{"compound": "ordered Cd0.2Hg0.4Zn0.4Te", "space_group": "No. 160", "method": "SevenNet-l3i5 (machine-learned potential)", "volume [Å³ per atom]": 33.8}